Rh randomly substituted for Cu in cubic copper in Fm-3m (12.0 per 100 lattice sites) was studied in GGA-PBEsol, where its typical nearest-neighbor distance d(Rh–Rh) equals 2.59 angstrom, its typical nearest-neighbor distance from Rh to Cu equals 2.54 angstrom and its typical nearest-neighbor distance d(Cu–Cu) equals 2.50 angstrom.

Within GGA-PBEsol, Rh35Ti65 in the amorphous state (melt-quenched) (remark: a learned potential made the glass) is found to have a typical d_NN(Rh–Rh) of 2.78 angstrom, a typical distance from Rh to its nearest Ti neighbor of 2.47 angstrom and a typical d_NN(Ti–Ti) of 2.73 angstrom.

Rh randomly substituted for W in cubic tungsten in Im-3m (12.0 per 100 lattice sites) was studied in GGA-PBEsol, where its typical nearest-neighbor distance d(Rh–Rh) equals 2.84 angstrom, its typical nearest-neighbor distance from Rh to W equals 2.66 angstrom and its typical nearest-neighbor distance d(W–W) equals 2.67 angstrom.